DFT results

When a free-standing (001) slab of polar orthorhombic (Pca21) ZrO2 with 6 cation layers (polar axis along c, under +3% biaxial strain, clean surfaces labeled by the as-cut polarization) is calculated with one-shot HSE06 on r2SCAN+rVV10 orbitals and geometries (remark: not checked against measurements; the film left that phase as it relaxed, and what it became depends on the search; the k-mesh can miss a band edge), the ionisation energy EI on the P+ side is 8.33 eV, the IE of the P⁻ face is 8.34 eV, the electron affinity χ of the positively poled surface is 3.21 eV, the χ (P⁻ surface) is 3.23 eV and the calculated band gap (counting any surface states) is 5.1 eV.
We ran HSE06 on r2SCAN+rVV10 geometries on a free-standing (100) slab of antipolar orthorhombic (Pbca) HfO2 with 6 cation layers (indexed with a = 10.0 Å, b = 5.2 Å, c = 5.0 Å, coverage of 2 HF per 26 Å² on each surface) (remark: this method missed its lab check; sensitive to the arrangement of H; the k-mesh can miss a band edge) and found that its ionization energy from the bulk VBM averaged over both surfaces is 8.96 eV.
We ran HSE06 on r2SCAN+rVV10 geometries on an isolated slab with 6 metal-atom layers built from bulk P21/c Hf0.5Zr0.5O2 in the (100) orientation (alternating Hf and Zr planes, 4 H2O adsorbed per 27 Å² cell on each surface) (remark: not checked against measurements; some molecules are loosely bound and turn easily; sensitive to the arrangement of H; the k-mesh can miss a band edge) and found that its IP (surface with the higher vacuum level) is 8.52 eV, its IP (surface with the lower vacuum level) is 8.44 eV, its electron affinity χ on the side with the higher vacuum level is 3.06 eV, its lower-vacuum-level-side electron affinity is 2.98 eV and its calculated band gap (counting any surface states) is 5.5 eV.